First-principles data

Si-N bond-breaking reaction in wet etching of silicon nitride by aqueous H₃PO₄ plus H₃O⁺ (cluster model Si(NHSiH₃)₂F-NHSiH₃), explicit solvation by 3 extra waters, 1 molar etchant in preassociated form, associative channel by ωB97M-V/C-PCM//B3LYP-D4 (remark: this method missed its lab check; ωB97M-V's Si-N barriers are far below those from measured etch rates) => ΔG‡ at 25 °C (maximum rise in G from the reactants or any prior minimum) 38.5 kJ mol⁻¹, log10 of the pseudo-first-order Eyring rate constant per bond in s⁻¹ at 25 °C and 1 mol/L preassociated etchant 6.1
aqueous cleavage of the Si-O bond of Si(OH)3-OAl(OH)3⁻ (a cluster model of a silicate of Al) by water (helped by H3PO4), with 3 extra explicit water molecules and 1 M etchant, via an associative route other than the lowest route identified by LC-ωPBE-D3(BJ)/SMD//B3LYP-D4 (remark: this method missed its lab check; the metal has fewer neighbors than in many solids, so may react far more easily than its film; the metal may hold too few waters; forms with a further bridge, which can be much lower, were left out) => ΔG‡ at 25 °C (maximum rise in G from the reactants or any prior minimum) 72.2 kJ mol⁻¹